Calculated properties

Task: estimate the r²SCAN+rVV10 result for a film of CuAlSe2 (110) on YPtSb (110), fit 2.
Answer: work of separation 0.895 J/m², shortest distance across 2.47 Å and interface dipole 1.16 eV

Q: What does r²SCAN+rVV10 give for Ni(001) on CaF2(111) (fluorite structure) (remark: this method failed a lab check: a work of adhesion's change between two substrates)?
A: The work of separation is 0.610 J/m², the work of adhesion (at most twice the metal's surface energy) is 0.609 J/m² and the contact angle is 142 degrees.

Task: estimate the r²SCAN+rVV10 result for P312 SrGeTeO6(0001) on P-3m1 CaMg2N2(0001).
Answer: work of separation 0.924 J/m², shortest distance across 2.02 Å and interface dipole -1.47 eV

Task: estimate the r²SCAN+rVV10 result for a film of PdTe (10-11) on ZnTe (110), fit 2 (remark: this method failed a lab check: work of separation).
Answer: work of separation 0.592 J/m²

Q: What does r²SCAN+rVV10 give for a film of VN (100) on TiC (100)?
A: The work of separation is 1.31 J/m², the shortest distance across is 1.90 Å and the contact potential is -0.854 eV.

Task: estimate the r²SCAN+rVV10 result for a film of YScO3 (100) on HfGeTe4 (010).
Answer: work of separation 0.397 J/m², shortest distance across 2.54 Å and interface dipole -0.310 eV

Q: What does r²SCAN+rVV10 give for P-3m1 Co2AlSi2(01-11) on Fddd TiSi2(111)?
A: The work of separation is 2.69 J/m², the shortest distance across is 2.16 Å and the contact potential is 0.184 eV.

Q: What does r²SCAN+rVV10 give for a film of CuBS2 (101) on BaTe (100)?
A: The work of separation is 0.933 J/m², the shortest distance across is 2.52 Å and the interface dipole is 1.25 eV.

Task: estimate the r²SCAN+rVV10 result for a film of SrHCl (001) on NaBr (100).
Answer: work of separation 0.532 J/m², shortest distance across 2.67 Å and interface dipole 0.512 eV

Task: estimate the r²SCAN+rVV10 result for a film of Mg2PN3 (100) on TiO2 (101) [P42/mnm], fit 2.
Answer: work of separation 2.04 J/m², shortest distance across 1.94 Å and interface dipole -2.59 eV

Task: estimate the r²SCAN+rVV10 result for a film of Co2FeGa (110) on Mg2GeO4 (110) (remark: this method failed a lab check: work of separation).
Answer: work of separation 1.79 J/m²

Task: estimate the r²SCAN+rVV10 result for a film of PdS2 (001) on BaWO4 (001).
Answer: work of separation 0.441 J/m², shortest distance across 2.83 Å and interface dipole 0.150 eV

Q: What does r²SCAN+rVV10 give for a film of CaCd2Sb2 (0001) on BaSnO3 (110)?
A: The work of separation is 0.823 J/m², the shortest distance across is 2.20 Å and the interface dipole is -0.183 eV.

Q: What does r²SCAN+rVV10 give for a film of Li (110) on Ti3AlN (110), fit 4?
A: The work of separation is 2.14 J/m², the shortest distance across is 1.95 Å and the contact potential is -0.512 eV.

Q: What does r²SCAN+rVV10 give for a film of Pt (111) on InSe (0001) [P-6m2] (remark: this method failed a lab check: work of separation)?
A: The work of separation is 0.863 J/m².

Q: What does r²SCAN+rVV10 give for a film of Zr2Si (001) on body-centered cubic W (100), fit 4?
A: The work of separation is 5.53 J/m², the shortest distance across is 2.55 Å and the contact potential is 0.344 eV.

Q: What does r²SCAN+rVV10 give for a film of V3B2 (201) on SnO2 (100) (remark: this method failed a lab check: work of separation)?
A: The work of separation is 3.74 J/m².

Task: estimate the r²SCAN+rVV10 result for Im-3m Ta(110) on Im-3m Cs(110), fit 2.
Answer: work of separation 1.04 J/m², shortest distance across 3.56 Å and contact potential 2.95 eV

Task: estimate the r²SCAN+rVV10 result for a film of Re (10-10) on LiB3O5 (210) (remark: this method failed a lab check: work of separation).
Answer: work of separation 0.906 J/m²

Task: estimate the r²SCAN+rVV10 result for a film of AlGaAs2 (100) [zincblende (110)] on LaRhO3 (001).
Answer: work of separation 2.58 J/m², shortest distance across 1.80 Å and interface dipole 0.963 eV

Q: What does r²SCAN+rVV10 give for CoAl (110) on Al-terminated 211 MAX-type Ti2AlN (0001)?
A: The work of separation is 3.56 J/m², the work of adhesion (at most twice the metal's surface energy) is 3.56 J/m², the contact angle is 70.7 degrees and the spacing is 2.06 Å.

Q: What does r²SCAN+rVV10 give for a film of Bi2O2S (021) on MoO3 (100)?
A: The work of separation is 0.274 J/m², the shortest distance across is 2.85 Å and the interface dipole is -1.63 eV.

Q: What does r²SCAN+rVV10 give for a film of ZrSiSe (001) on TlAlF4 (001) (remark: this method failed a lab check: work of separation)?
A: The work of separation is 0.243 J/m².

Q: What does r²SCAN+rVV10 give for Fd-3m C(100) on I4/mmm BaO2(001)?
A: The work of separation is 0.853 J/m² and the shortest distance across is 2.45 Å.